{"compound": "Mo2SSeTe2", "space_group": "P-6m2", "system": "P-6m2 order with 14% unlike pairs", "method": "r2SCAN+rVV10", "energy relative to the P3m1 order [meV/atom]": 0.889}
{"compound": "Mo2SSe3", "space_group": "P-3m1", "system": "P-3m1 order with 5% unlike pairs", "method": "PBE+D3(BJ)", "energy relative to the P3m1 order [meV/atom]": 1.367}
{"compound": "Hf2MoN4Zr", "space_group": "#187", "system": "P-6m2 order with 14% unlike pairs", "method": "TPSS", "remark": "doubtful: it includes the strain energy of another functional's geometry", "energy relative to the P3m1 order [meV/atom]": 3.174}
{"compound": "HfZrN2", "space_group": "P-6m2", "method": "WC", "remark": "doubtful: it includes the strain energy of another functional's geometry", "energy relative to the P3m1 order [meV/atom]": 0.635}